Calculated properties

GeSe2 glass, reaction Se-Se + H2S → Se-SH + H-Se of one molecule with one Se-Se bond, at one 2.36 Å bond picked as typical, with the attacked Se bonded to 1 Se and 1 Ge, and the leaving Se to 1 Ge and 1 Se at an angle of 98° to the bond | PBE0-D3(BJ) on r2SCAN+rVV10 geometries (remark: barely checked against measurements; a learned potential made the glass; other bonds change too; probably about 0.2 eV too low, to judge by coupled cluster on molecules; the highest of 2 saddles) | transition-state energy relative to the gas-phase molecule and pristine glass: 1.68 eV | E_act with respect to the molecule's most favorable state next to the bond: 2.02 eV
Ge-Ge bond scission of the Ge model cluster GeH(GeH3)2-GeH3 by HF in the presence of H3O⁺ in water, +3 explicit H2O, [etchant] = 1 mol/L, preassociated, dissociative | r2SCAN-D4/SMD//B3LYP-D4 (remark: this method missed its lab check; no saddle was found, so a constrained structure stands in for it) | ΔG(TS2, Ge–F formation + H transfer) vs. separated reactants at 25 °C: 137.0 kJ/mol